Simulation summary

Task: estimate the hybrid DFT (HSE06) result for Cl on the O site in monoclinic ZrO2 [P2_1/c, #14] (3-coordinate O site, mean O–Zr bond length 2.09 Å, spin-only moments 1 μB (charge +2) and 0 μB (charge +1)) (remark: one charge is never the lowest (negative U); such barriers missed their lab check, and real ones can be far lower).
Answer: E_b,n (classical, CC diagram, q = +2 before capture) 2.19 eV

Task: estimate the hybrid DFT (HSE06) result for Cu on Sn's site in rutile SnO2 [P42/mnm] (net spin 4 μB at charge +1 and 3 μB at charge 0, in a metastable form at charge 0) (remark: the spin is unsure; such barriers missed their lab check, and real ones can be far lower).
Answer: classical hole capture barrier at charge 0 from the configuration coordinate diagram 0.09 eV